Calculated properties

Task: estimate the PET-MAD-S 1.6 (machine-learned potential) result for cesium strontium lead fluoride (Cs2SrPbF6) in Fm-3m (remark: doubtful: the cell and its end members may not have kept one structure).
Answer: mixing energy relative to CsSrF3 and CsPbF3 in the Pm-3m structure 5.077 meV atom⁻¹